Task: estimate the MACE-MPA-0+D3(BJ) (machine-learned potential) result for MgIn2SnAs4 (magnesium indium tin arsenide) (I-42m).
Answer: elastic constant C44 26.79 GPa, Poisson's ratio (Hill average) 0.359, longitudinal speed of sound in a polycrystal 4.084 km/s, transverse speed of sound in a polycrystal 1.917 km/s and elastic Debye temperature 211.3 K